Relaxed structures from a DFT study of the etch step *InF + HF(g) → *InF-F + H (on 1 O) (HF splitting its H-F bond; once the site has reacted with 1 HF) on bare bixbyite In2O3(111)

They can include metastable forms, forms that only their symmetry keeps from distorting, and reference structures, such as a clean host or a free molecule. Many lattices were held, and may come from another functional. Learned potentials proposed many of the starting structures, and made any amorphous part.

A slab (2 F, 2 H, 48 In and 72 O atoms), relaxed in r2SCAN+rVV10 with the first 40 atoms held:
124
Lattice="14.3236 0 0 -7.1618 12.4046 0 0 0 25" pbc="T T F"
O -0.072 6.263 6
O 1.769 9.211 6
O -1.705 9.331 6
O 3.417 6.011 6.369
O -3.668 6.436 6.37
O 0.243 12.359 6.369
O 10.505 0.03 6.508
O 8.788 2.981 6.468
O 1.933 3.287 6.508
O 5.347 3.3 6.468
O 7.343 6.12 6.468
O 9.039 9.083 6.508
In -0.003 8.268 6.784
In 6.966 1.944 6.857
In 9.152 5.06 6.857
In 5.36 5.396 6.857
In -1.804 5.543 6.966
In 3.259 8.071 6.965
In -1.463 11.191 6.966
In 10.611 2.016 7.104
In 3.6 2.203 7.105
In 1.517 5.307 7.093
In 7.267 8.181 7.105
In -3.327 8.433 7.094
In 1.802 11.065 7.093
In 0.326 2.225 7.333
In -5.4 11.005 7.333
In 5.066 11.575 7.333
O 1.904 0.682 7.372
O 12.775 1.308 7.37
O 6.798 10.41 7.373
O 5.116 0.781 7.595
O 11.085 4.04 7.595
O 5.277 7.579 7.595
O -0.346 4.232 7.854
O 3.665 9.989 7.854
O -3.326 10.585 7.854
O 1.596 7.308 8.069
O -1.633 7.364 8.07
O 0.03 10.133 8.069
O 7.215 2.219 8.952
O 5.459 5.046 8.958
O 8.807 5.171 8.958
O 10.525 1.818 9.238
O 3.476 2.385 9.236
O 7.485 8.211 9.243
O 1.927 4.867 9.382
O -3.927 8.291 9.362
O 1.984 11.638 9.365
O 0.296 1.977 9.483
O -5.609 11.142 9.485
O 5.274 11.677 9.483
In 5.602 7.11 9.749
In 2.057 0.832 9.818
In 5.361 1.281 9.778
In 10.531 3.992 9.764
In 6.847 10.222 9.823
In 12.572 1.347 9.866
In -0.003 4.134 9.991
In 7.162 4.145 9.986
In -3.582 10.33 9.975
In 3.561 10.335 9.999
In 1.748 6.927 10.136
In -2.047 7.439 10.12
In 0.305 10.454 10.148
In 8.694 1.155 10.16
In 3.792 4.276 10.2
In 8.972 6.979 10.203
O -0.308 6.278 10.502
O 1.925 8.994 10.542
O -1.596 9.52 10.462
O -1.937 3.375 10.629
O 5.182 9.023 10.569
O -3.258 12.372 10.586
O 6.828 0.081 10.742
O 10.861 5.882 10.73
O 3.811 6.44 10.72
O 5.511 3.121 10.998
O 8.871 3.268 10.992
O 7.098 6.084 11.008
O 1.661 0.934 11.877
O 12.701 0.891 11.949
O 7.064 10.56 11.923
O 0.339 4.026 12.124
O -3.852 10.097 12.104
O 9.07 0.759 12.226
O 3.578 10.684 12.181
O 3.244 4.211 12.368
O 9.201 7.494 12.365
O 0.336 10.264 12.418
In -0.323 6.05 12.648
O 1.552 6.951 12.619
O -1.911 7.588 12.606
In -1.756 9.675 12.613
In 2.071 9.1 12.756
In 5.36 9.486 12.774
In 7.149 0.043 12.949
In -1.529 2.962 12.897
In 10.731 6.077 12.866
In 3.712 6.219 12.859
In -3.793 12.248 12.869
In 10.952 0.222 12.987
In 1.814 2.743 13.021
In 8.63 9.488 13.001
In 0.068 0.041 13.084
In 8.956 2.883 13.093
In 5.197 3.184 13.111
In 7.364 6.311 13.117
O 3.867 8.184 13.428
O 7.001 2.148 13.491
O -1.932 4.98 13.48
O 8.993 4.978 13.517
O 5.55 5.268 13.506
O -1.865 11.582 13.466
O 3.666 1.835 13.628
O 10.9 2.245 13.648
O 6.938 8.321 13.626
O 0.067 1.989 13.977
O -5.472 11.361 13.956
O 5.396 11.468 14.094
F 1.358 11.972 14.64
F 1.758 9.738 14.829
H 1.528 10.823 14.795
H 5.419 11.405 15.057

A slab (2 F, 2 H, 48 In and 72 O atoms), relaxed in r2SCAN+rVV10 with the first 40 atoms held:
124
Lattice="14.3236 0 0 -7.1618 12.4046 0 0 0 25" pbc="T T F"
O -0.072 6.263 6
O 1.769 9.211 6
O -1.705 9.331 6
O 3.417 6.011 6.369
O -3.668 6.436 6.37
O 0.243 12.359 6.369
O 10.505 0.03 6.508
O 8.788 2.981 6.468
O 1.933 3.287 6.508
O 5.347 3.3 6.468
O 7.343 6.12 6.468
O 9.039 9.083 6.508
In -0.003 8.268 6.784
In 6.966 1.944 6.857
In 9.152 5.06 6.857
In 5.36 5.396 6.857
In -1.804 5.543 6.966
In 3.259 8.071 6.965
In -1.463 11.191 6.966
In 10.611 2.016 7.104
In 3.6 2.203 7.105
In 1.517 5.307 7.093
In 7.267 8.181 7.105
In -3.327 8.433 7.094
In 1.802 11.065 7.093
In 0.326 2.225 7.333
In -5.4 11.005 7.333
In 5.066 11.575 7.333
O 1.904 0.682 7.372
O 12.775 1.308 7.37
O 6.798 10.41 7.373
O 5.116 0.781 7.595
O 11.085 4.04 7.595
O 5.277 7.579 7.595
O -0.346 4.232 7.854
O 3.665 9.989 7.854
O -3.326 10.585 7.854
O 1.596 7.308 8.069
O -1.633 7.364 8.07
O 0.03 10.133 8.069
O 7.218 2.197 8.962
O 5.442 5.042 8.957
O 8.802 5.171 8.951
O 3.478 2.38 9.243
O 7.488 8.204 9.237
O 10.528 1.825 9.25
O 1.929 4.864 9.381
O -3.93 8.29 9.36
O 1.986 11.644 9.373
O 0.262 1.96 9.503
O -5.602 11.146 9.478
O 5.286 11.679 9.493
In 5.598 7.102 9.745
In 2.049 0.837 9.828
In 5.379 1.266 9.799
In 10.531 3.993 9.757
In 6.857 10.214 9.816
In 12.538 1.318 9.977
In -0.005 4.127 9.985
In 7.15 4.144 9.961
In -3.59 10.337 9.97
In 3.573 10.333 9.978
In 1.748 6.924 10.13
In -2.055 7.443 10.123
In 0.3 10.447 10.134
In 8.718 1.154 10.199
In 3.786 4.269 10.214
In 8.97 6.978 10.204
O -1.611 9.536 10.442
O -0.307 6.279 10.489
O 1.931 8.993 10.51
O 5.19 9.006 10.56
O -3.253 12.379 10.596
O -1.941 3.372 10.66
O 10.854 5.87 10.73
O 3.807 6.44 10.74
O 6.874 0.074 10.795
O 5.516 3.118 11.01
O 8.851 3.288 10.979
O 7.089 6.079 10.998
O 1.626 0.918 11.883
O 7.075 10.561 11.896
O 12.522 0.909 12.108
O 0.352 4.042 12.113
O -3.861 10.117 12.102
O 3.602 10.642 12.119
O 9.141 0.872 12.297
O 3.233 4.208 12.378
O 9.204 7.511 12.351
O 0.303 10.165 12.393
In -0.317 6.081 12.633
O 1.549 6.983 12.623
O -1.935 7.595 12.559
In -1.79 9.674 12.597
In 2.088 9.162 12.704
In 5.367 9.456 12.76
In -1.501 3.001 12.881
In 10.721 6.07 12.868
In 3.677 6.233 12.875
In -3.79 12.244 12.881
In 1.804 2.73 13.013
In 8.62 9.499 12.995
In 0.102 12.357 12.999
In 0.016 0.03 13.115
In 8.819 2.954 13.067
In 5.174 3.17 13.119
In 7.331 6.327 13.104
In 10.825 0.012 13.252
O 6.961 2.092 13.533
O -1.899 5.029 13.481
O 8.939 5.024 13.518
O 5.519 5.27 13.505
O 3.809 8.217 13.49
O -1.824 11.578 13.462
O 3.647 1.824 13.634
O 6.929 8.311 13.619
O 10.828 2.733 13.704
O 0.055 2 13.971
O -5.478 11.366 13.957
O 5.506 11.262 14.073
F 1.786 11.407 14.157
H 10.899 2.199 14.537
H 5.441 11.27 15.037
F 10.991 0.725 15.163
